Crystal & Symmetry & System & Method & Result \\
\hline
Ni3Fe & P6_3/mmc & - & r2SCAN & calculated band gap 0.0 eV \\
ZrAl2O5 & Pbam & - & HSE06 & calculated least direct gap 4.72 eV \\
Ti3LiTe6 & P-3m1 & - & r2SCAN+rVV10 & volume 26 Å³/atom \\
FeCo5Ga6 & Immm & (100) surface & r2SCAN & surface energy 1.6 J/m2 \\